We ran r2SCAN+rVV10 on a substrate-free ZrO2 film 8 cation layers thick, cut parallel to the (110) plane of the monoclinic P21/c crystal (5 H2O(ads) per side per cell, cell area 39 Å²) (remark: not checked against measurements) and found that its mean cation–OH bond distance for 3-fold coordinated OH at the surface is 2.28 Å, its average Bader charge of surface OH bonded to 3 cations is -0.71 e, its average net Bader charge of surface H2O not coordinated to any cation is 0.00 e, its average metal–H2O bond length of surface μ_1-H2O is 2.23 Å and its average net charge from Bader analysis of surface H2O coordinated to 1 metal center is -0.02 e.
When the nearest metal to an H on metal at an O vacancy holding one H (charge +1) in In-Ga-Zn oxide (amorphous, 5:1:3 metal atomic ratio) is calculated with HSE06 ΔSCF on r2SCAN geometries (remark: not checked against measurements; a learned potential made the glass; without the cell's charged background, about 0.2 eV higher per unit of positive charge; some sites aren't minima in HSE06; some sites include a lasting rearrangement of the glass), the In 3d binding energy minus its mean value in the defect-free film (averaged over 6 In sites) is 0.26 eV, the minimum In 3d core-level shift (CLS) across 6 In sites, referenced to the mean In binding energy in the defect-free film is -0.08 eV, the Eb(In 3d, highest of 6 In sites) − Eb(In 3d, defect-free film mean) is 0.86 eV, the mean core-level binding-energy shift ΔEB of In 3d (3 sites bonded to 4 O and 1 H, zero at the In average of the defect-free film) is 0.38 eV and the mean core-level binding-energy shift ΔEB of In 3d (3 sites bonded to 5 O and 1 H, zero at the In average of the defect-free film) is 0.13 eV.
We ran r2SCAN + Landauer transport on interstitial C at the (211) twin boundary in θ-CuAl2 (1.36 solute atoms per nm²) (remark: this method missed its lab check on pure metals' clean boundaries; may include another fault beside the boundary; may not be converged) and found that its increase in resistance-area product over the clean boundary is 0.109 fΩ m², its Sharvin-corrected specific resistance is 1.02 fΩ m², its mean reflection coefficient for electrons is 49.3 % and its Landauer conductance per unit cross-sectional area is 0.4824 ×10¹⁵ S/m².
We ran rev-vdW-DF2 on the reaction BH3* → BH2* + H* on Mo(110) precovered with 7.1 F per nm² (1.12 nm² cell) (remark: not checked against measurements; the layer rearranges into a higher form than its reference, and a lower one may exist) and found that its energy of reaction with all species adsorbed separately is -0.10 eV.
When the reaction RuO4 → RuO3* + O* at a full inhibitor layer of bis(dimethylamino)dimethylsilane (bound by SiMe2(NMe2)2 → SiC6H17N2* + ½ H2; 1.9 per nm²), less one molecule per cell, on bare (0001) face of ruthenium (1.57 nm² periodic slab, gas held at 10 Pa) is calculated with transition-state theory on rev-vdW-DF2//r2SCAN+rVV10 (remark: not checked against measurements; an unconfirmed saddle; its electronic state is in doubt; with estimated vibrations), the log10 of the net turnover frequency in s⁻¹ at 150 °C, neglecting competing reactions is 4.3, the log10 of the net turnover frequency in s⁻¹ at 250 °C, neglecting competing reactions is 4.3 and the log10 of the net turnover frequency in s⁻¹ at 350 °C, neglecting competing reactions is 4.2.
We ran PBEsol on rescaled r2SCAN geometries (VASP) on P on Ge's site at the coherent twin boundary on (111) in Ge (Fd-3m) (charge +1, relative to its site in the bulk) (remark: not checked against measurements) and found that its E_seg (hexagonal stacking, 1.2 Å from the fault midplane) is -0.024 eV and its relative energy of the site with local cubic stacking at a distance of 2.1 Å from the middle of the fault is -0.025 eV.
When gaseous C2HF5 (name: pentafluoroethane) is calculated with ωB97M-V//ωB97X-D3(BJ), the adiabatic IP is 11.89 eV.
When the band of the Si-O stretch of O bonded to Hf and Si (mixed with the Hf-O stretch of O bonded to Hf and Si; one mode per cell) at the reacting site before the step O-HfCl3* + H2O → O-HfCl2(OH)* + HCl (earlier: HfCl4 binds at O-H and loses Cl as HCl) on SiO2(101) (α-cristobalite, 4.9 single silanols/nm²) (simulation cell of 1.6 nm²) is calculated with PBEsol, the average length of the stretching bonds is 1.629 Å.
We ran LAK + Boltzmann transport with a constant mean free path on L12 GaPt3 (after r2SCAN structural relaxation) (remark: the same calculation in r2SCAN missed its lab check; the lattice has imaginary phonons at 295 K in one or more functionals) and found that its 295 K ordinary Hall coeff. (low field, − for electrons, + for holes) is 2.35 ×10⁻¹⁰ m³/C.
When the reaction N-GaMe2* + H → N-GaMe(CH2)* + H2 (hydrogen abstraction by a radical; following N-H* + GaMe3 → N-GaMe2* + CH4; the grafted Ga is bonded to one N and one NH2 of the surface) on GaN(10-10) with NH2 on every surface Ga and H on every surface N, one per atom (surface supercell of 0.99 nm²) is calculated with transition-state theory on r2SCAN+rVV10 (remark: not checked against measurements), the log rate (base 10, s⁻¹ per free site) with the gas at 1 Torr as the initial state, at 100 °C is 5.0, the log rate (base 10, s⁻¹ per free site) with the gas at 1 Torr as the initial state, at 200 °C is 5.0, the log rate (base 10, s⁻¹ per free site) with the gas at 1 Torr as the initial state, at 300 °C is 5.0, the log rate (base 10, s⁻¹ per free site) with the gas at 1 Torr as the initial state, at 400 °C is 5.0, the common logarithm of the rate constant in s⁻¹ for the adsorbed reactant to cross the barrier at 100 °C is 10.7 and the common logarithm of the rate constant in s⁻¹ for the adsorbed reactant to cross the barrier at 200 °C is 11.2.
We ran r2SCAN on a Ga atom (neighbours O at 1.84, 1.87, 1.88 and 1.89 Å; nearest metal In at 2.95 Å; 4.27 Å from the defect) at an O vacancy (charge +1; the missing O was bonded to 1 In and 2 Ga; nearest metals Ga at 1.5 Å, Ga at 1.9 Å, In at 2.4 Å, Ga at 3.5 Å and Ga at 3.5 Å) in a-InGaO (In:Ga = 1:2) (remark: not checked against measurements; a learned potential made the glass; this method's Ga and In couplings were 30 to 70% too small in two measured radicals; the isotropic part lacks core polarization; this form is never the stable one in HSE06) and found that its a_iso for ⁶⁹Ga is 130 MHz, its ⁶⁹Ga hyperfine tensor eigenvalue closest to zero is 125 MHz, its ⁶⁹Ga hyperfine principal value (intermediate in magnitude) is 125 MHz and its ⁶⁹Ga HFC tensor principal value of greatest magnitude is 140 MHz.
We ran HSE06 on r2SCAN geometries on 3C-SiC:Sn (F-43m, [Sn] = 1.5×10²¹ cm⁻³, 3.12% of C sites) (neutral dopants in a periodic supercell, undoped r2SCAN lattice parameters, without SOC) (remark: not checked against measurements) and found that its conduction band velocity normalized to the undoped band's at the level one electron per dopant would reach (corrected for the dopant array's band folding) is 1.01, its spectral weight of the unfolded conduction band at the level corresponding to one electron per dopant is 84 %, its tin admixture in the conduction band at the level reached if each dopant gave one electron is 4.5 % and its CB weight on replaced host atom (undoped, at EF for n = N_dopant) is 0.9 %.
When the surface reaction CH3Cl_ads → CH3_ads + Cl_ads on single-crystal Co(0001) is calculated with RPBE//rev-vdW-DF2, the transition-state energy relative to the gas-phase reactant is 0.68 eV.
We ran r2SCAN with a full core hole on an O atom (neighbours Ga at 1.82 Å (which has 4 O), Zn at 2.02 Å (5 O), In at 2.10 Å (6 O)) in InGaZnO4 in the amorphous phase (quenched sample no. 5, free of defects, convolved with a 1 eV broadening function, energies calibrated on the observed peak of ZnO) (remark: not checked against measurements; a learned potential made the glass) and found that its cross section at the 1st of 3 maxima in the O K-edge NEXAFS spectrum is 1.01 Mb, its O K-edge absorption cross section at the 2nd of 3 peaks is 0.88 Mb and its O K-edge XANES intensity at the top of peak 3 of 3 (as a cross section) is 0.51 Mb.
We ran rev-vdW-DF2//r2SCAN+rVV10 on the reaction 1/2 S2(g) → S(surface) on initially bare NiAl(110), after adsorbing 1.1 S per nm² (0.92 nm² cell) (remark: r2SCAN+rVV10 missed its lab check) and found that its mean energy of reaction for building up this coverage from zero is -2.46 eV.
We ran r2SCAN+rVV10 on Mo/1H-MoS2 free-standing monolayer with two adjacent top-face S monovacancies (one Mo atom) (landing site for approach from below) (remark: this method missed its lab check) and found that its z (mid-plane of the sheet = 0) is -2.95 Å.
When the reaction [B(OH)3] + C6H6O2 ⇌ [B(C6H5O2)(OH)2] + H2O in aqueous solution (ligand, in any protonation state: catecholate) is calculated with DLPNO-CCSD(T)/CBS//B3LYP-D4 plus ωB97M-V/SMD solvation with no outer waters (remark: not checked against measurements, and ωB97M-V/SMD's mean absolute error on binding constants is 8.1 log units), the common logarithm of the reaction equilibrium constant at 25 °C is -4.0.
When the recoil ejection of W from the surface of uncovered W(110) substrate (single trajectory, 11.18 eV recoil of the topmost W atom along the outward surface normal, 10 W–W bonds to the substrate, cell area 0.85 nm², T = 0 K) is calculated with r2SCAN molecular dynamics, the mag. moment on the W (atomic spheres, 15.94 fs) is 0.00 μ_B, the mag. moment on the W (atomic spheres, 33.28 fs) is 1.46 μ_B, the mag. moment on the W (atomic spheres, 49.12 fs) is 2.05 μ_B, the mag. moment on the W (atomic spheres, 70.85 fs) is 3.44 μ_B, the mag. moment on the W (atomic spheres, 96.8 fs) is 3.91 μ_B and the mag. moment on the W (atomic spheres, 123.11 fs) is 4.16 μ_B.
We ran LAK on r2SCAN geometries on an O atom (bonded to 2 In and 2 Zn; 3.50 Å from the defect) at interstitial H (charge -1; as a hydroxyl; nearest metals Zn at 2.2 Å, Zn at 2.3 Å, In at 2.5 Å, In at 2.6 Å and In at 2.6 Å) in a-InZnO (In:Zn = 1:3) (remark: such values missed their lab check; a learned potential made the glass; it may ionize in a larger cell; metals trap two of the electrons, and in HSE06 such forms are almost never as stable as charge +1; includes a lasting rearrangement of the glass) and found that its ¹⁷O quadrupole coupling C_Q (eQV_zz/h) is -1.96 MHz.
We ran scalar-relativistic PBE0 on an isolated pair of neutral Ne and Zr atoms (lowest electronic state found, head-on collision, by centre-of-mass energy) (remark: not checked against measurements) and found that its closest-approach distance at 1 eV is 2.030 Å, its closest-approach distance at 3 eV is 1.747 Å, its closest-approach distance at 10 eV is 1.460 Å, its closest-approach distance at 30 eV is 1.195 Å, its closest-approach distance at 100 eV is 0.903 Å and its closest-approach distance at 300 eV is 0.681 Å.
We ran PBEsol on Au3Y (Pmmn) (at the r2SCAN equilibrium geometry, lattice constants ordered a < c < b) and found that its ballistic conductance per unit area across the (111) plane is 0.465 ×10¹⁵ S/m².
We ran HSE06 on r2SCAN geometries on an O atom (bonded to 2 Ga and 1 Zn; 2.84 Å from the defect) at an O vacancy holding two H (charge +2; as one H on metal and a hydroxyl; the missing O was bonded to 1 In, 2 Ga and 1 Zn; nearest metals Zn at 1.8 Å, In at 2.0 Å, Ga at 2.4 Å, Ga at 2.8 Å and Ga at 3.2 Å) in In-Ga-Zn oxide (amorphous, 1:2:1 metal atomic ratio) (remark: such values missed their lab check; a learned potential made the glass; includes a lasting rearrangement of the glass) and found that its ¹⁷O quadrupole coupling C_Q (eQV_zz/h) is 5.92 MHz.
We ran ωB97X-D3(BJ) on gaseous styrene and found that its C–H bond length is 1.094 Å, its r_min(C–C bond) is 1.337 Å and its maximum C-C bond length is 1.482 Å.
We ran ωB97M-V/SMD//B3LYP-D4 on the aqueous cleavage of the Ge-Si bond of GeH(GeH3)(SiH3)-SiH3 (a cluster model of SiGe) by HF (3 further explicit waters, etchant at 1 mol/L, direct path with no adduct) (remark: this method missed its lab check) and found that its relative Gibbs energy of the pre-reactive complex (25 °C, separated reactants as zero) is 29.7 kJ mol⁻¹, its Gibbs energy at 25 °C of the activated complex (formation of Ge–F, rupture of Ge–Si, 3 hydrogen transfers) taking the separated reactants as zero is 178.9 kJ mol⁻¹ and its G_rel of the product complex (25 °C, reference: infinitely separated reactants) is 28.0 kJ mol⁻¹.